Computed values

Q: What does ωB97X-D3(BJ) give for an intermediate (IM) formed from AlF<sub>3</sub> and GeH<sub>2</sub> en route to the insertion product Al(GeH<sub>2</sub>F)F<sub>2</sub> in the gas phase (spin multiplicity 1, containing both the breaking and the forming bonds)?
A: The Al–F separation for the bond that undergoes scission in the reaction is 1.74 Å, the Al-F Mayer bond order (bond broken by the reaction) is 0.74, the r(Al–Ge) for the bond made in the reaction is 2.76 Å, the Mayer bond order of the new Al–Ge bond made by the reaction is 0.25, the r(Ge–F) for the bond made in the reaction is 2.09 Å and the Mayer bond order of the new Ge–F bond made by the reaction is 0.32.